Simulation summary

At the golden rule on k·p from HSE with spin-orbit coupling, exact exchange interpolated by composition level, GaIn3As4 with −1.15% applied strain shows a radiative coefficient B of 0.704 10⁻¹⁰ cm³/s.

According to VASP (HSE06, coarse mesh), AlIn3Sb4 with −1% applied strain has a radiative coefficient B of 1.28 10⁻¹⁰ cm³/s, a log10 of the direct eeh Auger coefficient of -28.98 cm⁶/s, a base-10 logarithm of the direct hole Auger coefficient of -28.81 cm⁶/s and an energy offset of the lowest satellite valley (X or L) of 0.321 eV.

According to VASP (HSE06, coarse mesh), GaSb with +1.45% applied strain has a radiative coefficient B of 2.00 10⁻¹⁰ cm³/s, a log10 of the direct eeh Auger coefficient of -28.48 cm⁶/s and an energy offset of the lowest satellite valley (X or L) of 0.266 eV.

According to VASP (mBJ), GaInSb2 with −2% applied strain has a radiative coefficient B of 0.672 10⁻¹⁰ cm³/s, a log10 of the direct eeh Auger coefficient of -26.62 cm⁶/s and an energy offset of the lowest satellite valley (X or L) of 0.247 eV.

At the VASP (mBJ) level, GaInAs2 with +1.5% applied strain shows a radiative coefficient B of 0.263 10⁻¹⁰ cm³/s, a base-10 logarithm of the direct hole Auger coefficient of -28.07 cm⁶/s and an energy offset of the lowest satellite valley (X or L) of 0.566 eV.

According to VASP (HSE06, coarse mesh), Ga3InSb4 with −0.8% applied strain has a radiative coefficient B of 0.702 10⁻¹⁰ cm³/s, a base-10 logarithm of the direct hole Auger coefficient of -27.13 cm⁶/s and an energy offset of the lowest satellite valley (X or L) of 0.311 eV.

According to VASP (HSE06, coarse mesh), In2AsP with −1% applied strain has a radiative coefficient B of 0.858 10⁻¹⁰ cm³/s, a log10 of the direct eeh Auger coefficient of -30.40 cm⁶/s and an energy offset of the lowest satellite valley (X or L) of 0.921 eV.